r2SCAN meta-GGA gives the recoil ejection of GeF from the surface of bare buckled-dimer Ge(100)-p(2×2) + F (4.7 nm⁻²) (GeF recoiling as a unit along the outward normal, bound to the surface by 3 Ge–Ge bonds, its Ge initially 1.64 Å below the uppermost atom, 1.28 nm² supercell at 0 K) (remark: Bader's method divides the host's own bonds unreliably) a Bader charge on the kicked Ge atom before the kick of 0.65 e and a mean Bader charge on the bonded Ge neighbors before the kick of 0.20 e.